DFT results

PET-OMat-S (machine-learned potential) run on InGaAl₂N₄ (I4̄2m, tetragonal) (remark: without LO-TO splitting) finished: highest optical phonon frequency at Γ = 644 cm⁻¹